r2SCAN predicts that tetragonal InBSb2 in P-4m2, no. 115 (remark: without LO-TO splitting) has a top zone-centre optical mode of 502 1/cm.
r2SCAN gives tetragonal Sr2Ca2As2S in I4/mmm, no. 139 a hole effective mass mh* harmonically averaged over directions of 0.451 mₑ.